formula	case	functional	remark	result
gaseous SF4Br	name: bromotetrafluorosulfur	ωB97X-D3(BJ)	a species has a lower, rearranged form; the neutral has a lower form	r(S-F) (center to ligand) 1.625 Å; S–Br separation 2.184 Å; θ(Br–S–F) 93 degrees; smallest F–S–F bond angle 90 degrees; maximum bond angle θ(F-S-F) 174 degrees
gaseous FSO3H⁻	doublet, in loosely held pieces, anion of: fluorosulfonic acid	ωB97X-D3(BJ)	-	S–F separation 3.616 Å; minimum S-O distance 1.466 Å; minimum O-H distance 1.547 Å